First-principles data

rev-vdW-DF2 gives Mo(N(CH3)2)* → Mo* + N(CH3)2* on Mo(110) a length of the breaking Mo-N bond in the transition state of 2.54 angstrom, a ν_imag of the transition state (magnitude, slab frozen) of 192 cm⁻¹, a Q_ads^TS (Bader, net) of -0.47 e and a zero-point energy correction to the forward activation energy of -0.03 eV. rev-vdW-DF2 predicts that N loss from adsorbed MoN(CO)3 to give Mo(CO)3* and N* on β-Mo2N(001) with Mo/N termination has a length of the breaking Mo-N bond in the transition state of 2.70 angstrom, a ν_imag of the transition state (magnitude, slab frozen) of 88 cm⁻¹, a Q_ads^TS (Bader, net) of -2.25 e and a zero-point energy correction to the forward activation energy of 0.00 eV.